Calculated properties

r2SCAN+D3(BJ) gives Al₂P₂Se₅S (space group Cm) (remark: doubtful) a mean electron effective mass of 0.39 electron masses.